{"formula": "amorphous MoO3 with 4.1 OH per nm² (a model of molybdenum's native oxide), carrying the product of Ru(PhEt)(Et-chd) → Ru(PhEt)* + Et-chd", "case": "reaction Ru(PhEt)* + H2 → RuH(PhEt)* + H* (with that H on an atom that held the fragment), supercell area 1.46 nm², p_gas = 10 Pa", "xc": "transition-state theory on r2SCAN+rVV10", "remark": "not checked against measurements; a lower path may exist; a structure isn't fully relaxed; from a constrained structure, not a true saddle; includes a rearrangement of the surface; its electronic state is in doubt; one patch of a glass that a learned potential made; the precursor's own reaction is doubtful; the product can fall back, so it assumes a further step that takes 1 s; with estimated vibrations", "log10 of the net rate per site in s⁻¹, ignoring competing reactions (150 °C)": -9.7, "log10 of the net rate per site in s⁻¹, ignoring competing reactions (250 °C)": -9.8, "log10 of the net rate per site in s⁻¹, ignoring competing reactions (350 °C)": -9.8, "log10 of the net rate per site in s⁻¹, ignoring competing reactions (450 °C)": -9.9}
{"formula": "clean (110) surface of tungsten", "case": "reaction Si(OH)(OtBu)3 → Si(OH)(OtBu)2* + OtBu* (Si(OH)(OtBu)3 = tris(tert-butoxy)(hydroxy)silane) at a full inhibitor layer of aniline (bound by aniline → C6H6N* + ½ H2; 2.7 per nm²), supercell area 1.48 nm², p_gas = 10 Pa", "xc": "transition-state theory on optB88-vdW//r2SCAN+rVV10", "remark": "not checked against measurements; from a constrained structure, not a true saddle; the final products' energy is unknown; with estimated vibrations", "log10 of the net rate per site in s⁻¹, ignoring competing reactions (150 °C)": -59.7, "log10 of the net rate per site in s⁻¹, ignoring competing reactions (250 °C)": -49.1, "log10 of the net rate per site in s⁻¹, ignoring competing reactions (350 °C)": -41.9}
{"formula": "clean (0001) surface of ruthenium", "case": "reaction [C4H9S]* + CoCp2 → C5H5* + [C4H9S]Co(C5H5) (CoCp2 = bis(cyclopentadienyl)cobalt) at a full inhibitor layer of butanethiol (bound by BuSH → C4H9S* + ½ H2; 5.7 per nm²), supercell area 1.57 nm², p_gas = 10 Pa", "xc": "transition-state theory on rev-vdW-DF2//r2SCAN+rVV10", "remark": "not checked against measurements; from a constrained structure, not a true saddle; with estimated vibrations", "log10 of the rate constant of the reaction from the adsorbed state in s⁻¹ (250 °C)": -47.7}
{"formula": "Si(110), with one H on each top Si atom", "case": "bis(cyclopentadienyl)ruthenium adsorbed, 1.25 nm² cell", "xc": "transition-state theory on optB88-vdW//r2SCAN+rVV10", "remark": "not checked against measurements", "Arrhenius activation energy of molecular desorption (250 °C) [eV]": 0.44, "log10 of the rate constant of molecular desorption in s⁻¹ (150 °C)": 10.8, "log10 of the rate constant of molecular desorption in s⁻¹ (250 °C)": 11.8, "log10 of the rate constant of molecular desorption in s⁻¹ (350 °C)": 12.5, "log10 of the rate constant of molecular desorption in s⁻¹ (450 °C)": 12.9}